HSE06 predicts that CaGeO₃ (calcium metagermanate) (Cmcm, no. 63) has a calculated band gap E_g of 4.97 eV.